Simulation summary

Formula, Case, Method, Remark, Result
formation of cyclo[CH(SiI)CHCHCHCH]* and I* from cyclo[CH(SiI2)CHCHCHCH]* on the NiSi(111) facet with Ni/Si termination, -, rev-vdW-DF2, this method missed its lab check, activation energy from the adsorbed reactant 0.13 eV
reaction Co(tmeda)Cl* → Co(tmeda)* + Cl* on Co/Si-terminated CoSi(100), tmeda: tetramethylethylenediamine, r2SCAN+rVV10//rev-vdW-DF2, the same calculation in rev-vdW-DF2 missed its lab check; the slab's lower magnetic state isn't used; the top lies below the separated reactants or products, activation energy from the adsorbed reactant 0.45 eV
the reaction NHCHCHN* → NCHCHN* + H* on Al/Ni-terminated NiAl(110), -, optB88-vdW//rev-vdW-DF2, the same calculation in rev-vdW-DF2 missed its lab check, activation energy from the adsorbed reactant 1.10 eV
step with initial state cyclo[C(C)CCHCHCH]* and final state CCHCHCHCC* on Ru (0001), -, RPBE//rev-vdW-DF2, -, activation energy from the adsorbed reactant 0.46 eV
the reaction Ir(CH3NC(CH3)NCH2)* → Ir* + CH3NC(CH3)NCH2* on Al/Ir-terminated IrAl(110), -, RPBE//rev-vdW-DF2, "the barrier may be too low, as DFT didn't follow the whole path", activation energy from the adsorbed reactant 1.07 eV
the reaction SiCl3F* → SiCl2F* + Cl* on Mo/Si-terminated tetragonal MoSi2(110), -, RPBE//rev-vdW-DF2, "the saddle has no imaginary mode on a rigid slab; the barrier may be too low, as DFT didn't follow the whole path", activation energy from the adsorbed reactant 0.38 eV; transition-state energy referenced to the vapor-phase reactant -0.01 eV
decomposition of surface-bound CH3C(CH3)OH to surface-bound CH3C(CH2)OH and hydrogen adatom on Ir(111), -, rev-vdW-DF2, this method missed its lab check, activation energy from the adsorbed reactant 0.46 eV
SiCl3F(ads) → SiCl3(ads) + F(ads) on Si-terminated NbSi2(10-12), -, optB88-vdW//rev-vdW-DF2, the same calculation in rev-vdW-DF2 missed its lab check; the saddle is mainly another motion than the bond's breaking, activation energy from the adsorbed reactant 0.64 eV; transition-state energy referenced to the vapor-phase reactant 0.14 eV
decomposition of surface-bound CHCHO to surface-bound CHCO and hydrogen adatom on Rh(211), -, optB88-vdW//rev-vdW-DF2, the same calculation in rev-vdW-DF2 missed its lab check, activation energy from the adsorbed reactant 0.97 eV
the reaction CH2OH* → CHOH* + H* on Ni(111), -, optB88-vdW//rev-vdW-DF2, the same calculation in rev-vdW-DF2 missed its lab check, activation energy from the adsorbed reactant 0.48 eV
fragmentation of surface-bound Al(N(CH3)2)(acac) into Al(N(CH3)2) and acetylacetonate adsorbates on Al3Sc(111) terminated by aluminum and scandium, acac: acetylacetonate, rev-vdW-DF2, this method missed its lab check; DFT didn't follow the whole path, activation energy from the adsorbed reactant 0.95 eV
loss of CH2CHCH* from Ir(CH2CHCH)* to leave Ir* on the Si-terminated (011) facet of IrSi (axes chosen so that b < a < c), -, r2SCAN+rVV10//rev-vdW-DF2, the same calculation in rev-vdW-DF2 missed its lab check; the surface itself rearranges, activation energy from the adsorbed reactant 1.40 eV